Calculated properties

Calculations on parallel-stacked bilayer CdBr₂ (AbC AbC) (bottom-up stacking notation, uppercase anions) with rev-vdW-DF2 (remark: not checked against measurements) yield a rigid-layer shear mode frequency of 13.4 cm^-1 and a rigid-layer LBM frequency of 25.7 cm^-1.
Calculations on the AbC AcB-stacked antiparallel heterobilayer of CdI₂-type ZnBr₂ (top) and HfSe₂ (bottom) (stacking listed bottom to top, anions in uppercase, layers strained to a common in-plane lattice constant) with r²SCAN+rVV10 (remark: not checked against measurements; rough, as the fitted sliding curve is poor) yield a rigid-layer shear mode frequency of 13.7 cm^-1.